Computed values

Si(100)-(2×1):H with one H on each dimer atom, etch step (*Ge)(*Si)(*SiH)SiF + HF(g) → (*Ge)(*Si)SiF2 + *SiH2 (HF breaking the Si-Si dimer bond; Ge in place of one of the site's Si neighbours), surface area of 1.18 nm² per cell
functional: transition-state theory on ωB97M-V//r2SCAN+rVV10
remark: r2SCAN+rVV10 missed its lab check on barriers
log10 of the rate of crossing the barrier in s⁻¹ (from the gas at 1 Torr, per free site, 25 °C): -17.3
log10 of the rate of crossing the barrier in s⁻¹ (from the gas at 1 Torr, per free site, 250 °C): -8.5
log10 of the rate of crossing the barrier in s⁻¹ (from the gas at 1 Torr, per free site, 600 °C): -3.7
log10 of the rate constant of crossing the barrier in s⁻¹ (from the adsorbed state, 25 °C): -13.4
log10 of the rate constant of crossing the barrier in s⁻¹ (from the adsorbed state, 250 °C): -2.3
log10 of the rate constant of crossing the barrier in s⁻¹ (from the adsorbed state, 600 °C): 3.6